DFT results

When AuIn (110) (P4/mmm) (10.4 Å thick film) is calculated with WC (remark: doubtful), the D(E) averaged from about 0.2 eV below to about 0.2 eV above EF is 0.295 states/eV per atom.
We ran GGA-PBE on AuCrO₂ (112̄0) (R3̄m) (4.6 Å thick film) and found that its magnetization M is 0.8 μ_B/atom.
We ran GGA-PBEsol on TiSiGe (F222) and found that its D(E) averaged from about 0.2 eV below to about 0.2 eV above EF is 0.365 states/eV per atom.
When Cd₄S₂SeTe (Pm) is calculated with mBJ, the calculated VBM–CBM gap is 1.5 eV.